First-principles data

Crystal & Space group & Method & σ$_{abs}$/V for a small spherical nanoparticle in water at λ = 400–700 nm [μm²/μm³] & σ$_{abs}$/V for a small spherical nanoparticle in water at λ = 700–1350 nm [μm²/μm³] \\
\hline
Zr$_8$Ga$_2$C$_3$N$_3$ & P$\bar{3}$m1 & r2SCAN & 19 & 5.2 \\
Nb2RhZn & Pmmm & r2SCAN & 13 & 4.4 \\
Cu$_4$Zn$_3$Al & I4/mmm & r2SCAN & 20 & 1.1 \\
Ca2Mg3Pt2In & Cm & r2SCAN & 27 & 5.2 \\
La$_2$ZnGa$_4$Al$_3$ & P$\bar{4}$m2 & r2SCAN & 11 & 4.0 \\
ErPdSn & Pnma & r2SCAN & 19 & 7.4 \\
Au3In2Si & Cmcm & r2SCAN & 11 & 3.0 \\
LaMgIrSi$_2$ & I$\bar{4}$m2 & r2SCAN & 16 & 6.8 \\
BaNi$_4$Bi$_{12}$ & Im$\bar{3}$ & r2SCAN+rVV10 & 12 & 3.5 \\
La$_2$MgIn$_8$ & P4/mmm & r2SCAN & 16 & 3.0 \\
Sr$_4$AlSn$_3$ & Pmm2 & r2SCAN & 13 & 5.3 \\
Ir3Te4Se2 & C2/m & r2SCAN & 8.4 & 3.0 \\